| Compound | Symmetry | System | Method | Surface energy [J/m2] |
|---|---|---|---|---|
| (10-10)-oriented SrAl2As2 surface | P6_3/mmc, no. 194 | - | r2SCAN meta-GGA | 0.71 |
| (100)-oriented CoTe3 surface | Pnnm, no. 58 | nonmagnetic calculation | r2SCAN+rVV10 | 0.56 |
| Ge2As2S7 | Fdd2 | (111) surface | r2SCAN meta-GGA | 0.13 |
| MnFeS2 | P-3m1 | (11-20) surface | r2SCAN meta-GGA | 0.53 |
| (01-14)-oriented K3La2O4 surface | P-3m1, no. 164 | - | r2SCAN meta-GGA | 0.35 |
| (001)-oriented Nb5C4N surface | I4/m, no. 87 | - | r2SCAN meta-GGA | 1.52 |
| (010)-oriented LaWB4 surface | Cmmm, no. 65 | - | r2SCAN meta-GGA | 2.09 |
| (001)-oriented ZrNb2SnH6 surface | I4/mmm, no. 139 | - | r2SCAN meta-GGA | 0.92 |